r2SCAN meta-GGA run on MgHfGe3O9(010) in P-1 finished: γ_surf = 1.24 J m-2
r2SCAN meta-GGA run on manganese cobalt carbide (MnCoC) in P2_1/c, (001) face finished: γ_surf = 1.64 J m-2